1. SnIn2Au2Pd3 (R3m), Pt_Pd center (next to 4 Au, 4 In and 3 Pd), 8.33% Pt substitution: DFT (r2SCAN) DOS within ~0.4 eV of EF 0.334 states/eV per atom
2. B3 ZnO: hybrid DFT (HSE06) calculated largest energy gap near the Fermi level 2.368 eV, calculated highest occupied to lowest unoccupied eigenvalue gap 2.368 eV [experimental value: band gap 3.27 eV (zinc blende)]
3. HfNb2Mo8 (C2/m): rev-vdW-DF2 DOS within ~0.4 eV of EF 0.601 states/eV per atom
4. V2CaO5 (Pmmn), Al_V center, substituted fraction x = 1/8: DFT (r2SCAN) net spin magnetization integrated over the cell 0.000 Bohr magnetons, maximum local spin moment 0.765 Bohr magnetons